Computed values

Compound; Space group; Theory; Remark; Magnetization M [μB per atom]; measured
L12 FePt3; #221; mBEEF; not the ground state; 1.11; FePt3 (disordered fcc, Fm-3m): saturation moment per atom 1 μB (disordered by cold working, low temperature)